Computed values

reduced-density amorphous InGaZnO4 (ρ = 5.24 g cm⁻³), O atom (bonded to 1 In, 1 Ga and 1 Zn; 3.60 Å from the defect) at interstitial H (charge +1; as a hydroxyl; nearest metals Zn at 2.4 Å, In at 2.6 Å, In at 2.9 Å, In at 3.1 Å and Ga at 3.2 Å); LAK on r2SCAN geometries (remark: such values missed their lab check; a learned potential made the glass); quadrupole coupling C_Q of ¹⁷O: 4.62 MHz